Formula  Space group  Functional  V/N [Å³/atom]
tetragonal AlCo2Nb  P4/mmm  GGA-PBEsol  12.5